Calculated properties

Pd3Au7 [Cm]
functional: r2SCAN meta-GGA
net spin moment: 0.0 μB per atom

cubic Ca3B2N4 [Pm-3m, cubic], (211) surface
functional: r²SCAN+rVV10
surface energy per unit area: 1.9 J/m2

hexagonal MoTa7N8 [P-62m, hexagonal]
functional: r2SCAN meta-GGA
shear modulus of elasticity: 182 GPa
elastic modulus (E): 462 GPa

Cu2BeGeTe4 [I-4]
functional: HSEsol
net spin moment: 0.0 μB per atom

trigonal TiHg2Ag2F18 [P-3, trigonal]
functional: HSE06 hybrid DFT
calculated VBM–CBM gap: 3.0 eV

triclinic Ti17Hf5Bi2O48 [P1, triclinic]
functional: HSE06 hybrid DFT
E_form: -3.0 eV atom⁻¹

trigonal Hg3Hf5N3 [P3m1, trigonal]
functional: r2SCAN meta-GGA
theoretical density: 14.43 g/cm³
ΔE vs. competing phases: 36 meV atom⁻¹
E_coh per atom: 5.42 eV atom⁻¹
density of states at the Fermi level: 0.43 per eV per atom

triclinic Sn15Cd8MoMg8As31Se [P1, triclinic]
functional: r²SCAN+rVV10
average volume per atom: 28 Å³ per atom

orthorhombic Hf3Y3LaN8 [Cmc21, orthorhombic]
functional: r2SCAN meta-GGA
calculated VBM–CBM gap: 0.8 eV

tetragonal TiCl3F [I41/a, tetragonal]
functional: a learned potential, on a structure that the potential relaxed and DFT didn't
volume of the MLFF-optimized structure without DFT optimization: 22.94 Å³ per atom
energy of formation ΔEf from a machine-learned interatomic potential at the geometry optimized with that potential rather than DFT: -2.122 eV atom⁻¹
MLP-predicted formation energy with respect to competing phases for a structure relaxed by the MLP only, without DFT: 42 meV atom⁻¹

tetragonal Th2Mg7O11 [P4/nmm, tetragonal]
functional: r²SCAN+U
average volume per atom: 11 Å³ per atom

Y2GeO4S [Pbcm]
functional: HSE06 hybrid DFT
calculated VBM–CBM gap: 3.4 eV